1. amorphous Ga-Zn mixed oxide with a molar Ga-to-Zn ratio of 1:5, Zn atom (bonded to 4 O at 1.91 to 2.01 Å), pristine structure from quench run 6: r²SCAN with semicore states (remark: such values missed their lab check; a learned potential made the glass) electric quadrupole interaction constant C_Q(⁶⁷Zn) 10.1 MHz
2. amorphous indium gallium zinc oxide with an atomic ratio of In:Ga:Zn = 3:2:1, Zn atom (bonded to 4 O; 3.75 Å from the defect) at interstitial H (charge -1; as H on metal; nearest metals Ga at 1.5 Å, In at 2.3 Å, Ga at 3.4 Å, Ga at 3.7 Å and Zn at 3.8 Å): r²SCAN (remark: such values missed their lab check; a learned potential made the glass; usually not the lowest form at this charge; includes a lasting rearrangement of the glass) electric quadrupole interaction constant C_Q(⁶⁷Zn) -15.8 MHz, electric field gradient asymmetry parameter 0.15
3. amorphous In-Ga-Zn oxide (In:Ga:Zn = 1:3:6), Zn atom (bonded to 4 O at 1.90 to 2.02 Å), defect-free, quenched sample 8: r²SCAN with semicore states (remark: such values missed their lab check; a learned potential made the glass) electric quadrupole interaction constant C_Q(⁶⁷Zn) 15.4 MHz
4. amorphous In-Zn mixed oxide with a molar In-to-Zn ratio of 1:5, Zn atom (bonded to 4 O; 3.56 Å from the defect) at an O vacancy (charge +2; the missing O was bonded to 2 In and 2 Zn; nearest metals Zn at 2.0 Å, In at 2.4 Å, Zn at 2.6 Å, In at 2.9 Å and Zn at 3.3 Å): HSE06 on r²SCAN geometries (remark: such values missed their lab check; a learned potential made the glass) electric quadrupole interaction constant C_Q(⁶⁷Zn) 10.8 MHz
5. amorphous indium gallium zinc oxide with an atomic ratio of In:Ga:Zn = 5:1:6, Zn atom (bonded to 4 O; 2.65 Å from the defect) at an O vacancy with one H 2.1 Å away (charge -1; as H on metal; the missing O was bonded to 2 In and 2 Zn; the metals nearest to the vacant site are In at 1.4 Å, Zn at 2.2 Å, Zn at 2.6 Å, Zn at 2.7 Å and In at 2.7 Å): HSE06 on r²SCAN geometries (remark: such values missed their lab check; a learned potential made the glass; the structure isn't a minimum in HSE06; it may ionize in a larger cell; metals trap two of the electrons, and in HSE06 such forms are almost never as stable as charge +1) electric quadrupole interaction constant C_Q(⁶⁷Zn) 21.1 MHz
6. amorphous Ga-Zn oxide (Ga:Zn = 1:1), Zn atom (bonded to 4 O; 3.26 Å from the defect) at interstitial H (charge +1; as a hydroxyl; nearest metals Zn at 2.4 Å, Zn at 2.5 Å, Zn at 2.5 Å, Ga at 3.0 Å and Zn at 3.0 Å): LAK on r²SCAN geometries (remark: such values missed their lab check; a learned potential made the glass; the sign means little, as η is near 1) electric quadrupole interaction constant C_Q(⁶⁷Zn) -29.7 MHz
7. amorphous indium gallium zinc oxide with an atomic ratio of In:Ga:Zn = 2:1:3, Zn atom (bonded to 4 O; 2.68 Å from the defect) at interstitial H (charge -1; as a hydroxyl; nearest metals Zn at 2.4 Å, Ga at 2.4 Å, Zn at 2.4 Å, Zn at 2.7 Å and Ga at 3.1 Å): LAK on r²SCAN geometries (remark: such values missed their lab check; a learned potential made the glass; it may ionize in a larger cell; metals trap two of the electrons, and in HSE06 such forms are almost never as stable as charge +1) electric quadrupole interaction constant C_Q(⁶⁷Zn) -13.1 MHz
8. amorphous indium gallium zinc oxide with an atomic ratio of In:Ga:Zn = 2:1:2, Zn atom (bonded to 4 O; 3.98 Å from the defect) at an O vacancy (charge +2; the missing O was bonded to 1 In, 1 Ga and 1 Zn; nearest metals Ga at 1.9 Å, Zn at 2.0 Å, In at 2.6 Å, Ga at 3.3 Å and Ga at 3.3 Å): LAK on r²SCAN geometries (remark: such values missed their lab check; a learned potential made the glass; includes a lasting rearrangement of the glass) electric quadrupole interaction constant C_Q(⁶⁷Zn) 18.0 MHz
9. amorphous Ga-Zn oxide (Ga:Zn = 5:1), Zn atom (bonded to 4 O; 3.49 Å from the defect) at an O vacancy holding one H (charge +1; as H on metal; the missing O was bonded to 2 Ga and 1 Zn; nearest metals Ga at 1.7 Å, Zn at 2.0 Å, Ga at 2.5 Å, Ga at 2.8 Å and Ga at 3.2 Å): HSE06 on r²SCAN geometries (remark: such values missed their lab check; a learned potential made the glass) electric quadrupole interaction constant C_Q(⁶⁷Zn) 44.3 MHz
10. amorphous Ga-Zn mixed oxide with a molar Ga-to-Zn ratio of 2:1, Zn atom (bonded to 4 O; 3.72 Å from the defect) at interstitial H (charge +1; as a hydroxyl; nearest metals Ga at 2.3 Å, Ga at 2.4 Å, Ga at 2.6 Å, Zn at 2.6 Å and Zn at 3.0 Å): r²SCAN (remark: such values missed their lab check; a learned potential made the glass) electric quadrupole interaction constant C_Q(⁶⁷Zn) 24.6 MHz, electric field gradient asymmetry parameter 0.66
11. InGaZnO4 (amorphous), Zn atom (with a share of the trapped electrons; neighbours O at 1.98 and 2.19 Å; H at 1.70 Å; nearest metal Ga at 2.51 Å; 1.42 Å from the defect) at an O vacancy with one H 2.1 Å away (charge -1; as H on metal; the missing O was bonded to 1 Ga and 2 Zn; the metals nearest to the vacant site are Zn at 1.4 Å, Ga at 1.6 Å, Zn at 2.8 Å, Zn at 3.4 Å and Zn at 3.6 Å): LAK on r²SCAN geometries (remark: such values missed their lab check; a learned potential made the glass; metals trap two of the electrons, and in HSE06 such forms are almost never as stable as charge +1; the sign means little, as η is near 1) electric quadrupole interaction constant C_Q(⁶⁷Zn) 22.1 MHz, electric field gradient asymmetry parameter 0.99
12. amorphous In-Zn mixed oxide with a molar In-to-Zn ratio of 1:3, Zn atom (bonded to 4 O; 3.72 Å from the defect) at an O vacancy with one H 3.7 Å away (charge -1; as H on metal; the missing O was bonded to 4 Zn; the metals nearest to the vacant site are Zn at 1.3 Å, Zn at 1.7 Å, Zn at 1.7 Å, Zn at 2.8 Å and In at 3.3 Å): r²SCAN (remark: such values missed their lab check; a learned potential made the glass; it may ionize in a larger cell; metals trap two of the electrons, and in HSE06 such forms are almost never as stable as charge +1; includes a lasting rearrangement of the glass) electric quadrupole interaction constant C_Q(⁶⁷Zn) -17.5 MHz, electric field gradient asymmetry parameter 0.66
13. amorphous In-Zn oxide (In:Zn = 1:1), Zn atom (bonded to 4 O at 1.95 to 2.05 Å), defect-free, quenched sample 7: r²SCAN with semicore states (remark: such values missed their lab check; a learned potential made the glass; the sign means little, as η is near 1) electric quadrupole interaction constant C_Q(⁶⁷Zn) 17.0 MHz
14. amorphous indium gallium zinc oxide with an atomic ratio of In:Ga:Zn = 1:3:2, Zn atom (bonded to 4 O; 2.28 Å from the defect) at an O vacancy (charge 0; the missing O was bonded to 2 In and 2 Zn; nearest metals Zn at 1.4 Å, In at 1.8 Å, Zn at 2.3 Å, In at 3.1 Å and Zn at 3.2 Å): r²SCAN (remark: such values missed their lab check; a learned potential made the glass) electric quadrupole interaction constant C_Q(⁶⁷Zn) -28.7 MHz, electric field gradient asymmetry parameter 0.60
15. amorphous In-Zn mixed oxide with a molar In-to-Zn ratio of 1:2, Zn atom (bonded to 4 O; 3.91 Å from the defect) at an O vacancy holding two H (charge 0; as two H on metals; the missing O was bonded to 1 In and 3 Zn; nearest metals Zn at 1.9 Å, Zn at 2.0 Å, In at 2.1 Å, Zn at 2.7 Å and Zn at 2.9 Å): LAK on r²SCAN geometries (remark: such values missed their lab check; a learned potential made the glass) electric quadrupole interaction constant C_Q(⁶⁷Zn) 27.2 MHz
16. amorphous Ga-Zn oxide (Ga:Zn = 1:2), Zn atom (bonded to 4 O; 3.27 Å from the defect) at an O vacancy (charge +2; the missing O was bonded to 1 Ga and 2 Zn; nearest metals Zn at 2.1 Å, Zn at 2.1 Å, Ga at 2.5 Å, Zn at 2.9 Å and Zn at 3.3 Å): HSE06 on r²SCAN geometries (remark: such values missed their lab check; a learned potential made the glass; includes a lasting rearrangement of the glass) electric quadrupole interaction constant C_Q(⁶⁷Zn) 15.3 MHz